DFT results

We ran LDA on rhombohedral In₂AlGaO₆ (space group #146) (remark: doubtful: it includes the strain energy of another functional's geometry) and found that its mixing enthalpy with respect to R32 InAlO₃ and R32 InGaO₃ is -1.262 meV atom⁻¹. We ran MACE-MPA-0 (machine-learned potential) on In4AlGa3O12 (space group R3) (remark: doubtful: the cell and its end members may not have kept one structure) and found that its mixing enthalpy with respect to R32 InAlO₃ and R32 InGaO₃ is 0.557 meV atom⁻¹.